{"formula": "bare (111)-oriented Ir", "case": "band of the O-H stretch of OH bonded to two Ir (one mode per cell) at the reacting site before the step OH* → O* + H* (earlier: OH is adsorbed alone), cell area 1.0 nm²", "xc": "GGA-PBEsol", "avg. bond length (stretching bonds) [angstrom]": 0.984}
{"formula": "adsorbed Mo(CO)6 on clean In0.5Ga0.5As(110)", "case": "molecular adsorption, coverage 0.69 nm⁻²", "xc": "r²SCAN+rVV10", "remark": "the alloy is an ordered stand-in", "distortion energy of the surface on adsorption [eV]": 0.00, "energy cost of distorting the adsorbate from its free geometry to its adsorbed geometry [eV]": 0.01, "adsorbate-surface interaction energy relative to the deformed fragments [eV]": -0.59, "nonlocal dispersion contribution to the adsorption energy [eV]": -0.37}